Formula	Space group	Case	Functional	Remark	Result
acetic acid adsorbed on Ru(0001), with a full layer of H in fcc hollows	-	coverage 0.99 per nm², intact	r²SCAN+rVV10	-	shortest nonbonded distance from O of the adsorbed species to Ru of the substrate surface 3.37 Å; largest adsorption-induced change in C-O bond length 0.004 Å; largest adsorption-induced change in C-H bond length 0.002 Å; largest adsorption-induced change in O-H bond length 0.002 Å
amorphous SiOCN with 11 at.% H (Si₄₀O₄₀N₁₈C₁₀H₁₄ model)	-	reaction Si-N + NH3 → Si-NH2 + H-N of one molecule with one Si-N bond, at one 1.77 Å bond picked as typical, with the attacked Si bonded to 1 O, 2 N and 1 C, and the leaving N to 3 Si at angles of 107° and 122° to the bond	PBE0-D3(BJ) on r²SCAN+rVV10 geometries	the same calculation in r2SCAN+rVV10 missed its lab check on reaction energies; the glass is a bond-switching model; other bonds change too	Δ_rE relative to the infinitely separated molecule and glass, negative if exoergic 1.30 eV
nonpolar orthorhombic Pbcn polymorph of HfO₂ at an Ca cation fraction of 3.12% and a compensating O-vacancy site fraction of 1.56%	-	clamped to the polar phase's (001) plane at -2% biaxial strain, in its own lowest orientation, one quasi-random Hf31CaO63 cell	r²SCAN+rVV10	-	unit-cell volume per cation site 35.96 Å^3; σ_in-plane, mean (+ tensile, − compressive) -3.1 GPa
Hf(CH₃)₂ on Hf/N-terminated HfN(100)	-	-	rev-vdW-DF2	-	smallest bond length between Hf of the adsorbate and N of the surface 2.06 Å; shortest adsorbate-surface Hf-Hf bond length 3.08 Å; smallest bond length between C of the adsorbate and Hf of the surface 2.50 Å; Hf–C bond length in the adsorbate 2.26 Å; r_max(C–H), adsorbate-internal bonds 1.13 Å
one Cd atom on free-standing pristine monolayer 1T-HfSe2	-	-	rev-vdW-DF2 on r²SCAN+rVV10 geometries	not checked against measurements; may not be converged	out-of-plane migration barrier through the layer from the landing site 3.58 eV
gas-phase reaction VEtCl3 → VCl3 + Et	-	-	r²SCAN-D4//PBE0-D3(BJ)	-	bond dissociation enthalpy at 298 K 178.2 kJ mol⁻¹
a-InGaZnO (In:Ga:Zn = 3:1:1) with one O atom replaced by N	-	mean over sites	HSE06	a learned potential made the glass; not checked against measurements, and a related check on crystals missed; a single hole may be bound too weakly	transition level ε(+1/0) measured down from the CBM 0.43 eV; transition level ε(0/−1) measured down from the CBM 0.47 eV; transition level ε(+1/0) measured from the VBM 1.79 eV; transition level ε(0/−1) measured from the VBM 1.75 eV
the gas-phase dissociative ionization e⁻ + SiClBr3 → SiBr3 + Cl⁺ + 2 e⁻	-	-	r²SCAN-D4//ωB97X-D3(BJ)	not checked against measurements	thermodynamic threshold energy at 0 K 17.38 eV
formation of the LaCl₂⁺/Cl⁻ ion pair in electron collisions with free LaCl₃ molecules	-	-	PBE0-D3(BJ)//ωB97X-D3(BJ)	not checked against measurements	thermodynamic threshold energy at 0 K 7.65 eV
amorphous InGaZnO4 of low density (4.75 g/cm³)	-	O atom (neighbours Ga at 1.78 Å (which has 4 O), Zn at 1.92 Å (4 O), Zn at 1.94 Å (3 O); 2.42 Å from the defect) at an O vacancy holding two H (charge +1; as two H on metals; the missing O was bonded to 1 In and 3 Zn; nearest metals Zn at 1.8 Å, In at 2.0 Å, Zn at 2.1 Å, Zn at 3.0 Å and Zn at 3.1 Å)	HSE06 on r²SCAN geometries	a learned potential made the glass; the structure isn't a minimum in HSE06; this form is never the stable one in HSE06	¹⁷O a_iso -27.0 MHz; smallest-magnitude principal value of the ¹⁷O hyperfine tensor -6.2 MHz; intermediate-magnitude principal value of the ¹⁷O hyperfine tensor -6.3 MHz; ¹⁷O hyperfine coupling A_zz (largest-magnitude principal value) -68.7 MHz
wurtzite GaN with Zn on 33.3% of the cation sites and Ta on 16.7% of the cation sites	-	stress-free, one quasi-random Ga24Zn16Ta8N48 cell	HSE06	not checked against measurements	a lattice parameter 3.274 Å; c 5.223 Å
initially bare amorphous HfO2, after replacing 10.0 O per nm² by S	-	reaction O(surface) + 1/2 S2(g) → S(surface) + 1/2 O2(g), 1.20 nm² cell	rev-vdW-DF2//r²SCAN+rVV10	not checked against measurements; a rebuilt layer, which a real surface needn't reach; one patch of a glass that a learned potential made; the slab may be too thin	avg. reaction energy, zero to current coverage 2.17 eV
tetragonal GeO₂	-	Asᵢ migration, path: the lowest for long-range travel along one line, charge +3	r2SCAN	a rival form or path lies close; not checked against measurements	lowest principal value of the migration dipole tensor, P_saddle − ⟨P_ground⟩ with the ground state averaged over its orientations (positive when it dilates the lattice) -19.2 eV; second-largest eigenvalue of the migration dipole tensor P_sad − ⟨P_gs⟩, ground state averaged over its orientations, positive sign for dilation 0.5 eV; highest principal value of the activation elastic dipole tensor (saddle point minus orientation-averaged ground state, positive for expansion) 16.1 eV
dissociative (e,2e) reaction of gas-phase (CF₃)₂CHOH leading to neutral (CF₃)₂COH and the H⁺ ion	-	parent molecule: hexafluoroisopropanol	ωB97M-V//ωB97X-D3(BJ)	-	thermodynamic threshold energy at 0 K 17.49 eV
beta-Si₃N₄	-	C-on-N substitution, 2c (on the threefold axis) N site, neutral, 1 unpaired electron	r2SCAN	-	C off-centering distance d_off 0.00 Å
amorphous phase of In-Ga-Zn-O with 1:4:1 cation stoichiometry	-	Ga atom (neighbours O at 1.82, 1.83 and 1.93 Å; nearest metal Ga at 2.89 Å; 1.74 Å from the defect) with the most spin in its sphere at an O vacancy (charge +1; the missing O was bonded to 3 Ga; nearest metals Ga at 1.7 Å, Ga at 1.9 Å, Ga at 2.6 Å, Zn at 3.4 Å and Ga at 3.4 Å)	LAK on r²SCAN geometries	not checked against measurements; a learned potential made the glass; the isotropic part lacks core polarization; this form is never the stable one in HSE06	Ga-69 isotropic HFCC 1381 MHz; principal value of A(⁶⁹Ga) with the smallest magnitude 1313 MHz; ⁶⁹Ga HFC tensor principal value of intermediate magnitude 1317 MHz; ⁶⁹Ga hyperfine coupling A_zz (largest-magnitude principal value) 1513 MHz
the gas-phase dissociative ionization e⁻ + RuI2(CO) → RuI2 + CO⁺ + 2 e⁻	-	-	B2GP-PLYP-D3(BJ)//ωB97X-D3(BJ)	not checked against measurements	thermodynamic threshold energy at 0 K 15.78 eV
F-doped silicon oxide (SiOF) with 7 at.% F (amorphous Si₃₆F₈O₆₈ model)	-	reaction Si-F + H2O → Si-OH + HF of one molecule with one Si-F bond, at one 1.58 Å bond picked as typical, with the attacked Si bonded to F at 1.58, O at 1.60, O at 1.60 and O at 1.63 Å, and the leaving F to 1 Si	transition-state theory on r²SCAN+rVV10	not checked against measurements; the glass is a bond-switching model; no tunnelling or back reaction	base-10 logarithm of the ZPE-inclusive rate prefactor in s⁻¹ at 25 °C 12.9; log10 rate coefficient (s⁻¹, molecule already at the bond, 400 °C) 1.5; decadic logarithm of the rate in s⁻¹, normalised per bond, with the dissolved molecules in equilibrium with 1 bar of gas at 400 °C -1.7; base-10 logarithm of the ZPE-inclusive rate prefactor in s⁻¹ at 400 °C 12.0; log10 rate coefficient (s⁻¹, molecule already at the bond, 900 °C) 5.7; decadic logarithm of the rate in s⁻¹, normalised per bond, with the dissolved molecules in equilibrium with 1 bar of gas at 900 °C 1.3
SiH₃CH₃(ads) on TiSi₂(021) (C49 structure, Si termination, a < c < b)	-	-	RPBE//rev-vdW-DF2	the same calculation in rev-vdW-DF2 missed its lab check	chemisorption or physisorption energy (negative if bound) 0.30 eV; formation energy referenced to gas-phase CH₄, SiH₄ and H₂ 0.62 eV
α-cristobalite SiO₂(101) with 4.9 Q3 silanols (single Si-OH) per nm²	-	reaction O-AlMe(OiPr)* + O3 → O-Al(OiPr)(OOOMe)* (oxidant's insertion; following O-H* + AlMe2(OiPr) → O-AlMe(OiPr)* + CH4; the grafted Al is bonded to one O and one OH of the surface), 1.63 nm² cell	HSE06-D3(BJ)//r²SCAN+rVV10	not checked against measurements	adsorption energy of the reactant before it reacts (negative values mean binding) -0.13 eV; energy of the product relative to the separated reactants -3.38 eV
α-Al₂O₃	-	C-on-Al substitution, charge -1, atom: Al with 6 O at 1.87 to 2.18 Å and 1 C at 2.10 Å, 2.1 Å from the defect	PBEsol ΔSCF on r²SCAN geometries	such values missed their lab check, which had only other elements	Al 2p binding energy shift with respect to the pristine bulk -0.45 eV
cubic Laves phase SrPd₂	Fd3̄m	r2SCAN structure	HSE06	-	average Fermi velocity 6.02 ×10⁵ m/s
NbBe2	Fd-3m	r2SCAN structure	HSE06	-	ρλ at constant λ 19.6 ×10⁻¹⁶ Ω m²
amorphous SiO₂ with an orthorhombic Hf₀.₅Zr₀.₅O₂(100) overlayer	-	Hf atom (bonded to 6 O at 2.07 to 2.32 Å; 1.9 Å from the defect's centre; 1.4 Å into the orthorhombic Hf0.5Zr0.5O2 from the interface) at an O vacancy (charge 0; 0.4 Å into the orthorhombic Hf0.5Zr0.5O2 from the interface) in a stack	HSE06	one small model of the interface; the alloy is an ordered stand-in	q_IAO(Hf) in the ground state 1.27 e